First-principles data

[r²SCAN+rVV10] Na2Mg3C6Cl8 (space group P-3m1): calculated energy band gap = 0.11 eV
[HSE06] Ba3AsAt3 (space group P2_1/m, monoclinic): calculated energy band gap = 2.18 eV
[r²SCAN] GdMgCu4 (space group F-43m): calculated energy band gap = 0.00 eV
[PBE] FeHf(BO3)2 (space group P-1, triclinic): calculated energy band gap = 0.35 eV